crystal & space group & case & theory & defect's donor level, below the conduction-band bottom [eV] & defect's acceptor level, above the valence-band top [eV] & defect's deepest level, from the nearer band edge [eV] \\
\hline
ordered Sb2Se2.625S0.375 & #2 & fluorine interstitial (F_i) & r2SCAN+rVV10, against HSE06's band edges & 1.19 & 0.28 & 0.28 \\